Crystal; Symmetry; Functional; r2SCAN superconducting transition temperature from isotropic Eliashberg theory [K]; measured
W2B; I4/m; isotropic Eliashberg theory in r2SCAN; 5.5; W2B (I4/mcm): superconducting temperature 3.1 K
Sc2V2C3; C2/m; isotropic Eliashberg theory in r2SCAN; 0.2; -
Pr3Re2N6; I4/mmm; isotropic Eliashberg theory in r2SCAN; 14.4; -
TiAl2; Cmmm; isotropic Eliashberg theory in r2SCAN; 0.0; -
Ti2TaSn; Cmcm; isotropic Eliashberg theory in r2SCAN; 1.2; -
TiNb2C2; R-3m; isotropic Eliashberg theory in r2SCAN; 0.0; -
Ti2GaN; P6_3/mmc; isotropic Eliashberg theory in r2SCAN; 0.0; -
Nb6PdPt; Pm-3; isotropic Eliashberg theory in r2SCAN; 12.1; -